DFT results

RPBE//rev-vdW-DF2 predicts that NbCl$_{5}$ adsorbed on the Si-terminated (10$\bar{1}$2) face of NbSi$_{2}$ after preadsorption of 6.5 CH$_{3}$ species per nm² (supercell area of 1.53 nm²) (remark: may include a further rebuilding of the surface; a rough estimate, and no saddle; the path's top lies elsewhere) has an energy to press the molecule through the layer, relative to the gas of 2.89 eV.

rev-vdW-DF2 predicts that Al(C2H5)3 adsorbed on Al-terminated θ-CuAl2(001) precovered with 8.2 Cl per nm² (1.46 nm² cell) (remark: a rough estimate, and no saddle) has an energy to press the molecule through the layer, relative to the gas of 0.21 eV.